crystal; space group; system; method; electron affinity [eV]
Pb5HgTe6 (lead mercury telluride); C2/m; (010) surface plane, film thickness 13.5 Å; GGA-PBEsol; 3.87
HgZn2S3 (mercury zinc sulfide); R3m; (11-20) surface plane, film thickness 3.9 Å; r²SCAN; 3.66